Calculated properties

Task: estimate the r²SCAN+rVV10 result for the P21/c monoclinic phase of Hf$_{0.5}$Zr$_{0.5}$O$_2$ with Ce dopants occupying 3.12% of cation sites (unstressed, disorder represented by a single Zr$_{16}$Hf$_{15}$CeO$_{64}$ quasirandom cell) (remark: not checked against measurements).
Answer: energy above the polar orthorhombic phase (Pca2_1) -31.6 meV per formula unit

Q: What does r²SCAN give for t-phase Hf$_{0.5}$Zr$_{0.5}$O$_2$ (P42/nmc) with 6.25% Lu (cation-site basis) and 1.56% compensating O vacancies (O-site basis) (unstressed, disorder represented by a single Hf$_{15}$Zr$_{15}$Lu$_2$O$_{63}$ quasirandom cell) (remark: the same calculation in r2SCAN+rVV10 missed its lab check)?
A: The energy above the polar orthorhombic phase (Pca2_1) is 29.8 meV per formula unit.

Task: estimate the r²SCAN+rVV10 result for Sc-Ta co-doped m-ZrO$_2$ (P21/c), 3.12 cat% Sc and 3.12 cat% Ta (unstressed, disorder represented by a single Zr$_{30}$ScTaO$_{64}$ quasirandom cell) (remark: not checked against measurements).
Answer: energy above the polar orthorhombic phase (Pca2_1) -35.2 meV per formula unit

Task: estimate the LDA result for antipolar orthorhombic (Pbca) Hf0.5Zr0.5O2 with Ga on 12.5% of the cation sites and Nb on 12.5% of the cation sites (stress-free, one quasi-random Hf12Zr12Ga4Nb4O64 cell) (remark: not checked against measurements).
Answer: energy above the polar orthorhombic phase (Pca2_1) 8.0 meV per formula unit

Q: What does PBEsol give for monoclinic (P21/c) ZrO$_2$ where Sc occupies 3.12% of the cation sites and F occupies 1.56% of the anion sites (unstressed, disorder represented by a single Zr$_{31}$ScO$_{63}$F quasirandom cell) (remark: not checked against measurements)?
A: The energy above the polar orthorhombic phase (Pca2_1) is -51.4 meV per formula unit.

Q: What does HSE06 on r²SCAN+rVV10 geometries give for non-polar orthorhombic (Pbcn) HfO2 with uncompensated vacancies on 4.69% of the O sites (unstrained Hf$_{32}$O$_{61}$ supercell) (remark: not checked against measurements)?
A: The energy above the polar orthorhombic phase (Pca2_1) is 38.1 meV per formula unit.

Task: estimate the r²SCAN+rVV10 result for non-polar orthorhombic (Pbcn) HfO2 with Sn on 6.25% of the cation sites and uncompensated vacancies on 1.56% of the O sites (stress-free, one quasi-random Hf30Sn2O63 cell) (remark: not checked against measurements).
Answer: energy above the polar orthorhombic phase (Pca2_1) 53.9 meV per formula unit

Task: estimate the HSE06 on r²SCAN+rVV10 geometries result for non-polar orthorhombic (Pbcn) HfO2 with Al on 12.5% of the cation sites and compensating vacancies on 3.12% of the O sites, with the dopants clustered on neighbouring sites (unstrained Hf$_{28}$Al$_4$O$_{62}$ supercell) (remark: not checked against measurements).
Answer: energy above the polar orthorhombic phase (Pca2_1) -14.5 meV per formula unit

Task: estimate the r²SCAN result for monoclinic (P21/c) Hf0.5Zr0.5O2 with Gd on 6.25% of the cation sites, Ti on 3.12% of the cation sites and compensating vacancies on 1.56% of the O sites (stress-free, one quasi-random Zr15Hf14Gd2TiO63 cell) (remark: not checked against measurements).
Answer: energy above the polar orthorhombic phase (Pca2_1) -47.3 meV per formula unit

Q: What does LDA give for antipolar orthorhombic Pbca HfO$_2$ with a cerium cation fraction of 18.8% (unstressed, disorder represented by a single Hf$_{26}$Ce$_6$O$_{64}$ quasirandom cell) (remark: not checked against measurements)?
A: The energy above the polar orthorhombic phase (Pca2_1) is -4.6 meV per formula unit.

Task: estimate the PBEsol result for Pbca HfO$_2$ doped with 6.25% Y on the cation sublattice, with 1.56% charge-compensating plus 3.12% uncompensated vacancies on the O sublattice (unstressed, disorder represented by a single Hf$_{30}$Y$_2$O$_{61}$ quasirandom cell) (remark: not checked against measurements; an electronic state is unsure).
Answer: energy above the polar orthorhombic phase (Pca2_1) -3.8 meV per formula unit

Task: estimate the HSE06 on r²SCAN+rVV10 geometries result for tetragonal (P42/nmc) ZrO2 with Al on 6.25% of the cation sites, compensating vacancies on 1.56% of the O sites and uncompensated vacancies on 1.56% of the O sites (stress-free, one quasi-random Zr30Al2O62 cell) (remark: the same calculation in r2SCAN+rVV10 missed its lab check).
Answer: energy above the polar orthorhombic phase (Pca2_1) 13.0 meV per formula unit

Task: estimate the r²SCAN+rVV10 result for tin-doped HfO$_2$ in the non-polar orthorhombic Pbcn structure, with Sn on 6.25% of cation sites and uncompensated V_O on 3.12% of O sites (unstressed, disorder represented by a single Hf$_{30}$Sn$_2$O$_{62}$ quasirandom cell) (remark: not checked against measurements).
Answer: energy above the polar orthorhombic phase (Pca2_1) 68.4 meV per formula unit

Q: What does PBEsol give for antipolar orthorhombic (Pbca) ZrO2 with Y on 12.5% of the cation sites, Ce on 6.25% of the cation sites and compensating vacancies on 3.12% of the O sites (stress-free, one quasi-random Zr26Y4Ce2O62 cell) (remark: not checked against measurements; the polar phase is strongly distorted; the antipolar phase is strongly distorted)?
A: The energy above the polar orthorhombic phase (Pca2_1) is 1.5 meV per formula unit.

Task: estimate the r²SCAN result for monoclinic (P21/c) HfO2 with Zr on 50% of the cation sites, with the dopants filling adjacent cation planes in turn, normal to the polar phase's c axis (stress-free, Hf16Zr16O64 cell) (remark: not checked against measurements).
Answer: energy above the polar orthorhombic phase (Pca2_1) -55.9 meV per formula unit

Q: What does HSE06 on r²SCAN+rVV10 geometries give for a Pbcn-phase HfO$_2$ supercell with substitutional doping of 6.25 La per 100 cations and 3.12 F per 100 anions (unstressed, disorder represented by a single Hf$_{30}$La$_2$O$_{62}$F$_2$ quasirandom cell) (remark: not checked against measurements)?
A: The energy above the polar orthorhombic phase (Pca2_1) is -7.8 meV per formula unit.

Task: estimate the r²SCAN result for HfO$_2$ in the tetragonal P42/nmc structure with Nb replacing 12.5% of the cations and N replacing 6.25% of the anions (unstressed, disorder represented by a single Hf$_{28}$Nb$_4$O$_{60}$N$_4$ quasirandom cell) (remark: the same calculation in r2SCAN+rVV10 missed its lab check).
Answer: energy above the polar orthorhombic phase (Pca2_1) 59.4 meV per formula unit

Q: What does r²SCAN give for Sm-doped monoclinic Hf$_{0.5}$Zr$_{0.5}$O$_2$ (P21/c) with Sm on 18.8% of cation sites and charge-compensating vacancies on 4.69% of O sites (unstressed, disorder represented by a single Hf$_{13}$Zr$_{13}$Sm$_6$O$_{61}$ quasirandom cell) (remark: not checked against measurements; the polar phase is strongly distorted; a more distorted form of the stress-free polar phase is lower)?
A: The energy above the polar orthorhombic phase (Pca2_1) is -18.7 meV per formula unit.

Q: What does LDA give for tetragonal (P42/nmc) ZrO2 with Sc on 12.5% of the cation sites and compensating vacancies on 3.12% of the O sites (stress-free, one quasi-random Zr28Sc4O62 cell) (remark: the same calculation in r2SCAN+rVV10 missed its lab check; the polar phase is strongly distorted)?
A: The energy above the polar orthorhombic phase (Pca2_1) is -29.6 meV per formula unit.

Task: estimate the r²SCAN result for tetragonal (P42/nmc) Hf0.5Zr0.5O2 with Ce on 12.5% of the cation sites (stress-free, one quasi-random Hf14Zr14Ce4O64 cell) (remark: the same calculation in r2SCAN+rVV10 missed its lab check; the tetragonal cell has distorted in this method).
Answer: energy above the polar orthorhombic phase (Pca2_1) 33.3 meV per formula unit

Task: estimate the HSE06 on r²SCAN+rVV10 geometries result for antipolar orthorhombic (Pbca) Hf0.5Zr0.5O2 with W on 6.25% of the cation sites and compensating vacancies on 3.12% of the cation sites (stress-free, one quasi-random Zr15Hf14W2O64 cell) (remark: not checked against measurements).
Answer: energy above the polar orthorhombic phase (Pca2_1) 3.8 meV per formula unit

Task: estimate the HSE06 on r²SCAN+rVV10 geometries result for In-doped monoclinic HfO$_2$ (P21/c) with In on 12.5% of cation sites and charge-compensating vacancies on 3.12% of O sites (unstressed, disorder represented by a single Hf$_{28}$In$_4$O$_{62}$ quasirandom cell) (remark: not checked against measurements).
Answer: energy above the polar orthorhombic phase (Pca2_1) -65.0 meV per formula unit

Q: What does PBEsol give for vacancy-compensated Ca-doped Hf$_{0.5}$Zr$_{0.5}$O$_2$ in the antipolar Pbca structure, 3.12% Ca on cation sites, 1.56% V_O on O sites (unstressed, disorder represented by a single Zr$_{16}$Hf$_{15}$CaO$_{63}$ quasirandom cell) (remark: not checked against measurements)?
A: The energy above the polar orthorhombic phase (Pca2_1) is -11.9 meV per formula unit.

Q: What does LDA give for Al-Nb co-doped m-HfO$_2$ (P21/c), 6.25 cat% Al and 6.25 cat% Nb (unstressed, disorder represented by a single Hf$_{28}$Al$_2$Nb$_2$O$_{64}$ quasirandom cell) (remark: not checked against measurements)?
A: The energy above the polar orthorhombic phase (Pca2_1) is -50.7 meV per formula unit.